Calculated properties

We ran GGA-PBEsol on cubic SrSnO3 (Pm-3m) and found that its computed band gap is 1.43 eV. In experiments on SrSnO3 (Pnma), the band gap is 4.16 eV.
When a two-dimensional (2D) nanosheet of ordered GaSe₀.₅S₀.₅ is calculated with PET-OMAD-S (machine-learned potential) (remark: without LO-TO splitting), the top optical phonon is 332 cm⁻¹.
When ordered InP₀.₂₅As₀.₇₅ (No. 25) (biaxially strained by -1.2% in the (001) plane) is calculated with PET-MAD-S 1.6 (machine-learned potential), the energy relative to the unstrained cell is 1.747 meV/atom and the mean in-plane stress, positive in tension is -0.851 GPa.
When Mo₂Ni₃P (No. 194) (biaxially strained by -2.25% in the (101̄0) plane, cell otherwise fixed) is calculated with SevenNet-l3i5 (machine-learned potential), the energy relative to the unstrained cell is 25.41 meV/atom and the mean in-plane stress, positive in tension is -16.12 GPa.
When TaVSi4 (P2) is calculated with GGA-PBE, the largest spin moment on one atom is 0.000 μB.
We ran r²SCAN+D3(BJ) on ordered W₀.₂₅Mo₀.₇₅STe (No. 6) (biaxially strained by +1.5% in the (001) plane) and found that its density of states within about 0.4 eV of the Fermi level is 0.313 states/eV per atom, its energy relative to the unstrained cell is 5.813 meV/atom and its mean in-plane stress, positive in tension is 2.757 GPa.
When HfSi (No. 65) (optimized from a Cmmm geometry) is calculated with LDA (remark: doubtful: it includes the strain energy of another functional's geometry), the energy of formation is -0.51 eV per atom. Experimentally, HfSi (Pnma) has a formation enthalpy of -142 kJ/mol (298 K).
We ran PBE+D3(BJ) on W4SSe7 (P3m1) and found that its lattice constant a is 3.264 Å, its lattice constant c is 25.41 Å, its density is 9.350 g/cm³ and its mean distance to the nearest neighbour is 2.515 Å.
We ran SCAN on YCoO3 (R3c) (remark: doubtful) and found that its mean electron mass is 1.18 electron masses.
We ran GGA-PBE on Fe5CoSe6 (P-3m1) and found that its net moment is 1.06 μB per atom.
We ran AM05 on Co₃Cu₂ (No. 12) (biaxially strained by -0.8% in the (100) plane) and found that its net moment is 0.94 μB per atom.
When ordered In₀.₅Ga₀.₂₅Al₀.₂₅N (No. 8) is calculated with GGA-PBE, the lattice constant a is 12.50 Å, the lattice constant b is 3.366 Å, the lattice constant c is 5.830 Å, the density is 5.852 g/cm³, the mean distance to the nearest neighbour is 1.982 Å and the β of the conventional cell is 117.8 °.
We ran revTPSS on CaPbZr₂O₆ (No. 121) and found that its hole mass (harmonic mean over directions) is 1.249 m_e.
When Bi2S3 (R-3m) is calculated with PBE+D3(BJ) (remark: without LO-TO splitting), the top optical phonon is 264 cm⁻¹.
When a sheet of SnSSe (+0.8% biaxial strain in its plane) is calculated with GGA-PBEsol, the mean electron mass is 0.33 electron masses.
When a two-dimensional (2D) nanosheet of ordered Hf₀.₅Zr₀.₅NI is calculated with HSE06@PBE (remark: doubtful), the ionization potential is 5.38 eV.
We ran GGA-PBE on GePb2 (I-4m2) and found that its density is 7.315 g/cm³, its mean distance to the nearest neighbour is 2.848 Å, its lattice constant a is 4.651 Å, its lattice constant c is 20.44 Å and its mean distance from the Pb site to its 4 nearest neighbours is 2.921 Å.
We ran AM05 on auricupride (AuCu₃) ([001] axis strained by +3%, remaining dimensions unchanged) (remark: without LO-TO splitting) and found that its top optical phonon is 241 cm⁻¹.
When Mg₄HfSiO₈ (No. 216) is calculated with GGA-PBEsol, the bulk modulus is 160 GPa.
We ran SevenNet-l3i5 (machine-learned potential) on YInTeSe (No. 160) and found that its volume is 32.7 Å³ per atom.
When B11 TiAg (at 3 GPa) is calculated with r²SCAN (remark: doubtful), the density of states within about 0.2 eV of the Fermi level is 0.393 states/eV per atom and the mean Fermi velocity is 4.329 10⁵ m/s.
When Mg6CdZnSe8 (C2/m) is calculated with GGA-PBE, the volume is 21.1 Å³ per atom.
We ran GGA-PBEsol on Ga₂AlP₂Sb (No. 44) (cell parameters taken from Ga₂AlAs₂Sb) and found that its lowest optical phonon at the zone centre (negative if imaginary) is 72.37 cm⁻¹.
We ran revPBE+D3(BJ) on MgSnN₂ (No. 160) and found that its volume is 14.0 Å³ per atom.